Simulation summary

Compound; Space group; Method; Remark; Result
Pd2Si; P-62m; RPBE on rescaled r2SCAN geometries; not checked against measurements; bulk ballistic G/A along [1-100] (T = 300 K) 0.355 ×10¹⁵ S/m²
PtAl; P213; RPBE on rescaled r2SCAN geometries; not checked against measurements; bulk ballistic G/A along [001] (T = 300 K) 0.232 ×10¹⁵ S/m²
Nb; Im-3m; RPBE on rescaled r2SCAN geometries; not checked against measurements; bulk ballistic G/A along [111] (T = 300 K) 1.84 ×10¹⁵ S/m²
Rh; Fm-3m; RPBE on rescaled r2SCAN geometries; not checked against measurements; bulk ballistic G/A along [110] (T = 300 K) 2.26 ×10¹⁵ S/m²
TaP; I41md; RPBE on rescaled r2SCAN geometries; not checked against measurements; bulk ballistic G/A along [1-10] (T = 300 K) 0.0534 ×10¹⁵ S/m²
RuAl; Pm-3m; PBEsol on rescaled r2SCAN geometries; not checked against measurements; bulk ballistic G/A along [1-21] (T = 300 K) 1.37 ×10¹⁵ S/m²
Mo; Im-3m; PBEsol on rescaled r2SCAN geometries; not checked against measurements; bulk ballistic G/A along [001] (T = 300 K) 1.31 ×10¹⁵ S/m²
RhSi; Pnma; PBEsol on rescaled r2SCAN geometries; not checked against measurements; bulk ballistic G/A along [001] (T = 300 K) 0.240 ×10¹⁵ S/m²